r2SCAN gives the (10-10) surface of Sr3Mg2Cu2P4 (space group P-3m1) (ending in half a plane of Sr over MgCuP2) (remark: The ionisation energy lies outside the usual range, so it may be wrong) an azimuthally averaged tensile surface stress of -0.3 N/m.